Computed values

Lu-Ir-Sn compound LuIrSn (P6̄2m, hexagonal)
functional: GGA-PBE
cell volume per atom: 20.6 Å3/atom

RbKS (Pnma)
functional: r2SCAN+rVV10
ΔE_f: -1.27 eV atom⁻¹